Calculated properties

- 8-MnP4, point defect Cr_Mn: the study of a defect (r²SCAN, along one configuration coordinate) room-temperature linewidth of the acceptor emission band 0.15 eV
- Cu2HgSiS4 (space group Pmn21), Ni on Cu's site: the study of a defect (r²SCAN, along one configuration coordinate) room-temperature linewidth of the acceptor emission band 0.19 eV